Simulation summary

| compound | system | method | remark | result |
|---|---|---|---|---|
| bare TiN(100) | surface Ti atom (bonded to 5 N and H, and to C of the adsorbate; 0.1 Å below the adsorbate-free surface's top heavy atom) beside intact adsorbed (benzene)(1,3-cyclohexadiene)ruthenium, coverage 0.86 per nm² | r2SCAN on r2SCAN+rVV10 geometries | partly dissociated, with a bond stretched by over 18% | Bader charge of Ti (ground state) 1.83 e; Bader charge of Ti (with the core hole, counting its charge) 1.45 e |
| CH2CH2I* + O* → CH2ICH* + OH* on Mo(110) | - | harmonic transition-state theory on r2SCAN+rVV10//rev-vdW-DF2 | the same calculation in rev-vdW-DF2 missed its lab check on barriers; only an estimate, as no saddle converged; a reactant or product has no intact minimum | log10 of the forward rate constant in s⁻¹ (200 °C, per site at unit coverages) 5.9; log10 of the forward rate constant in s⁻¹ (300 °C, per site at unit coverages) 7.0; log10 of the forward rate constant in s⁻¹ (400 °C, per site at unit coverages) 7.7 |
| gas-phase reaction Si(CH3)3(N(CH3)2) + Si(O)(OSiH3)2 → Si(CH3)3(OSi(OSiH3)2(N(CH3)2)) | second reactant: a molecular model of a silanone, which is an Si=O; surface modeled: silica | r2SCAN-D4//ωB97X-D3(BJ) | not checked against measurements | reaction enthalpy at 298 K -331.7 kJ/mol |
| low-density amorphous InGaZnO4 (5.24 g/cm³) | O atom (neighbours Ga at 1.81 Å (which has 3 O), Ga at 1.94 Å (5 O), In at 2.11 Å (5 O); 4.58 Å from the defect) at an O vacancy holding one H (charge 0; as H on metal; the missing O was bonded to 1 In and 2 Zn; nearest metals Zn at 1.9 Å, In at 2.4 Å, Zn at 2.9 Å, Ga at 3.1 Å and Ga at 3.4 Å) | r2SCAN | a learned potential made the glass; the structure isn't a minimum in HSE06; this form is never the stable one in HSE06 | net s spin on the atom (in its PAW sphere) 0.003 electrons; net p spin on the atom (in its PAW sphere) 0.056 electrons |
| a free-standing (100) film of 2 cation layers cut from rutile (P42/mnm) SnO2 | bare | r2SCAN+rVV10 | not checked against measurements | mean bond length of O bound to 2 cations (at the surface) 2.00 Å; mean Bader charge of O bound to 2 cations (at the surface) -1.16 e; mean bond length of O bound to 3 cations (at the surface) 2.10 Å; mean Bader charge of O bound to 3 cations (at the surface) -1.28 e |
| amorphous indium-gallium oxide (1:1 In:Ga) | O vacancy holding two H (charge +1; as H2; the missing O was bonded to 3 Ga; nearest metals Ga at 1.8 Å, Ga at 2.2 Å, Ga at 2.3 Å, Ga at 3.3 Å and In at 3.4 Å) | LAK on r2SCAN geometries | not checked against measurements; a learned potential made the glass; it may ionize in a larger cell; this form is never the stable one in HSE06 | standard deviation of the whole ESR pattern from In, Ga and H hyperfine splittings 129.1 mT; standard deviation of the whole ESR pattern from In, Ga and H hyperfine splittings (without the nucleus that adds most) 57.8 mT; participation ratio of the spin (as a share of a cell of about 180 atoms) 0.054 |
| gas-phase dissociation 2-C5F8⁻ → C2F5⁻ + CF3CC | parent molecule: octafluoro-2-pentyne | ωB97M-V//ωB97X-D3(BJ) | not checked against measurements | dissociation energy at 0 K 4.48 eV |
| BN/Ga2Se3 heterobilayer with polar α-In2Se3-type Ga2Se3 | √7×√7 on √3×√3 cells, rotated by 11°, the polar layer strained to fit, the polar layer's dipole towards BN, which lies on its fourfold side | HSE06-D3(BJ) on r2SCAN+rVV10 geometries | not checked against measurements | electrostatic potential step (vacuum above minus below) 1.429 V |
| bare monoclinic HfO2(-111) | ordered monolayer of the phosphonic acid C11H25O3P (R-PO(OH)2 → RPO3H* + H*, R = undecyl, H* on a surface anion), 4.58 molecules per nm², 2 per cell | optB88-vdW on rev-vdW-DF2 geometries | this kind of calculation missed its lab check; such changes were mostly too negative; a proton has passed between the heads, so the equation gives their average form | change in work function on coating (the step in the vacuum level, with no band bending) -1.32 eV |
| a-In–Ga–Zn–O with cation ratio In:Ga:Zn = 1:4:1 | Ga atom (bonded to 4 O; 3.58 Å from the defect) at interstitial H (charge +1; as a hydroxyl; nearest metals Ga at 2.5 Å, Zn at 2.5 Å, In at 3.0 Å, Ga at 3.4 Å and In at 3.4 Å) | r2SCAN | not checked against measurements; a learned potential made the glass; without the cell's charged background, about 0.2 eV higher per unit of positive charge; with the core hole its sign may differ | initial-state Ga 1s binding-energy shift (relative to its element's mean in the defect-free film) 0.14 eV; initial-state Ga 1s binding-energy shift (relative to the same atom without the defect) 0.12 eV |
| vacancy-compensated P42/nmc HfO2 with 6.25 cation% Y and 1.56% of the O sites empty (dopants filling adjacent cation layers in sequence, layer normal along c of the polar phase) | variable-cell relaxation to zero stress, Hf30Y2O63 supercell | PBEsol | the same calculation in r2SCAN+rVV10 missed its lab check; the cell is held, and may deform if free | mean static permittivity (at fixed strain) 64.0; lowest principal static permittivity (at fixed strain) 22.7; middle principal static permittivity (at fixed strain) 64.7; highest principal static permittivity (at fixed strain) 104.6 |
| aqueous conversion of [Fe(HCO3)(OH)(H2O)4]⁺ (octahedral, sextet, ligand bound by 1 O, protonated at O) to [Fe(CO3)(H2O)4]⁺ (octahedral, sextet, ligand bound by 2 O) | balanced by liquid water; ligand, in any protonation state: carbonate | LC-ωPBE-D3(BJ)/SMD//B3LYP-D4 with no outer waters | not checked against measurements | standard Gibbs energy change at 25 °C 5.4 kJ/mol |